First-principles data

Compound & System & Functional & Total Hirshfeld charge of the reactant 1 fragment [e] & Summed atomic spin populations Σρ_spin of the reactant 1 fragment \\
\hline
the reactant complex of the gas-phase oxidative addition Ru(cymene) + Si2H6 → Ru(cymene)(SiH3)2 & triplet; cymene: p-cymene & ωB97X-V & 0.05 & 1.99 \\
reactant complex of the gas-phase protolysis NiH(tmeda)Cl + H2 → NiH2(tmeda) + HCl & triplet; tmeda: tetramethylethylenediamine & ωB97X-D3(BJ) & 0.01 & 2.00 \\